{"formula": "Ge(100)-(2×1):H with one H per dimer atom", "case": "etch step (*Ge)2(*GeH)Ge• + COF2(g) → (*Ge)2(*GeH)GeF + COF(g) (the dangling bond taking F from COF2), supercell cross-section 1.28 nm²", "xc": "HSE06-D3(BJ)//r2SCAN+rVV10 with a ωB97M-V cluster correction", "remark": "r2SCAN+rVV10 missed its lab check on barriers; semilocal DFT tends to lower or remove radicals' barriers", "activation barrier (from the adsorbed state) [eV]": 1.65, "transition-state energy (relative to the separated reactants) [eV]": 1.43, "reverse barrier (from the adsorbed products) [eV]": 1.20, "overall barrier (largest rise from any state to a later one, desorption included) [eV]": 1.65}
{"formula": "silanol-terminated SiO₂(101) in the α-cristobalite structure, α_OH = 4.9 OH/nm² (single silanols only)", "case": "reaction O-WCl4* + ZnEt2 → O-WEtCl3* + ZnEtCl (ligand swap with a co-reactant; following O-H* + WCl5 → O-WCl4* + HCl; the grafted W is bonded to one O and one OH of the surface), periodic surface cell, 1.63 nm²", "xc": "HSE06-D3(BJ)//r2SCAN+rVV10 with a ωB97M-V cluster correction", "remark": "not checked against measurements", "activation barrier (from the adsorbed state) [eV]": 0.30, "transition-state energy (relative to the separated reactants) [eV]": -0.51, "reverse barrier (from the adsorbed products) [eV]": 1.14, "overall barrier (largest rise from any state to a later one, desorption included) [eV]": 0.84}